Computed values

one Si atom on free-standing graphene with a single C vacancy by RPBE-D3(0) on r2SCAN+rVV10 geometries (remark: r2SCAN+rVV10 missed the one such barrier measured; partly strain, at r2SCAN+rVV10's lattice constant) → energy at the highest point of the path through the sheet, relative to an adatom on the pristine sheet -6.26 eV
single chromium atom on free-standing graphene with a C monovacancy under a 2% biaxial tensile strain by r2SCAN+rVV10 (remark: this method missed its lab check) → energy at the most stable site relative to an adatom on the pristine sheet -5.96 eV, energy change from an adatom on the pristine sheet to the transition state for crossing the sheet -3.33 eV
one Ir atom on suspended single-layer 1T-PtSe2 with a closest-spaced pair of V_Se, one per face by RPBE on r2SCAN+rVV10 geometries (remark: the same calculation in r2SCAN+rVV10 missed its lab check; a lower state that displaces an atom of the sheet isn't counted) → energy at the most stable site relative to an adatom on the pristine sheet -1.74 eV
individual Pb atom on a free-standing 1H-MoSe2 membrane with a hole of one Mo atom and the six Se atoms bonded to it by r2SCAN+rVV10 (remark: this method missed its lab check; the empty opening is metastable) → energy at the most stable site relative to an adatom on the pristine sheet -5.20 eV